## triclinic Mn2CrV3P6O24 (space group P1)
r2SCAN+U shifted to the HSE06 gap results
optical absorption edge at 10 μm⁻¹ (direct transitions only): 1.91 eV